Computed values

## orthorhombic Sb2S3 (100) covered by tetragonal Pd4S (100)
r2SCAN+rVV10 results
remark: this method failed a lab check: work of separation
ideal work of separation (W_sep): 1.52 J/m2

## β-Ga2O3/β-AlGaO3 on β-Al0.5Ga1.5O3(001)
a dielectric-dependent hybrid+SOC results
remark: this method failed a lab check: barrier for holes
ΔE_v (β-Ga2O3 relative to β-AlGaO3): 0.096 eV

## Zn (0001) on top of rhombohedral perovskite-type LaAlO3 (10−14)
r2SCAN+rVV10 results
interface spacing: 2.35 Å

## Y (0001) on top of Fe2P-type Pd2Si (11−21)
r2SCAN+rVV10 results
interface spacing: 2.04 Å

## Pca21 HfO2(100) on Fm-3m HfN(100)
r2SCAN+rVV10 results
remark: an idealized interface; this method failed its lab check
frozen-ion inverse interfacial capacitance: -1.3 m²/F
clamped-ion equivalent oxide thickness change ΔEOT: -0.5 Å

## Pnma Co2Si(001) on Fm-3m ScS(100)
r2SCAN+rVV10 results
ideal work of separation (W_sep): 2.50 J/m2
shortest distance across the interface: 2.20 Å
Φ(Co2Si) − Φ(ScS): 2.05 eV

## tetragonal Bi2O2Te (112) with a trigonal TiS2 (0001) overlayer
r2SCAN+rVV10 with HSE06 band edges results
ΔE_v (TiS2 relative to Bi2O2Te): -0.16 eV

## Sb (0001) on top of Ti-terminated tetragonal perovskite-type PbTiO3 (100)
r2SCAN+rVV10 results
interface spacing: 2.89 Å

## PtTe2 on PtS2
r2SCAN+rVV10 with HSE06 band edges results
ΔE_c (PtTe2 relative to PtS2): 0.186 eV

## PdZr–a-Al2O3 interface
r²SCAN results
remark: a learned potential made the glass
workfunction of the detached gate metal: 3.542 eV
unrelaxed work of adhesion: 2.794 J/m2

## Pm-3n W(100) on Fm-3m TbTe(100)
r2SCAN+rVV10 results
ideal work of separation (W_sep): 2.15 J/m2
shortest distance across the interface: 2.81 Å
Φ(W) − Φ(TbTe): 1.96 eV

## palmierite-type Ba3V2O8 (0001) with a tetragonal AlInAs2 (100) [zincblende (110)] overlayer
r2SCAN+rVV10 with HSE06 band edges results
ΔE_v (AlInAs2 relative to Ba3V2O8): 0.76 eV
ΔE_c (AlInAs2 relative to Ba3V2O8): -3.18 eV

## Be (0001) on top of β-YF3-type YF3 (111)
r2SCAN+rVV10 results
remark: this method failed a lab check: a work of adhesion's change between two substrates
separation work: 0.48 J/m2
W_adh (upper limit 2 × metal surface energy): 0.48 J/m2
equilibrium wetting angle θ_eq: 139 degrees

## I-42d ZnSiAs2(110) on Fd-3m Si(110)
r2SCAN+rVV10 with dielectric-dependent hybrid r2SCAN band edges results
remark: not checked against measurements
ΔE_v (ZnSiAs2 relative to Si): -0.18 eV
ΔE_c (ZnSiAs2 relative to Si): 0.48 eV

## C in place of Ge or Si at the interface of Ti5Si3(0001) on Si0.5Ge0.5(111), 1.88×10¹⁴ per cm²
HSE results
remark: another sort of site lies lower; the contact is strongly strained; a lone dopant may differ; an idealized interface; the same calculation in r2SCAN failed its lab check
E(Si site, bulk Si0.5Ge0.5) − E(main interface site): 2.91 eV
E(Si site, Si0.5Ge0.5 atomic layer 3) − E(main interface site): 2.62 eV
relative energy (Si site in the 2nd atomic layer of Ti5Si3 vs. main interface site): 0.00 eV
E(Si site, bulk Ti5Si3) − E(main interface site): 3.54 eV

## HfRu/AlP (001) Schottky junction
r²SCAN results
interface energy: 1.21 J/m2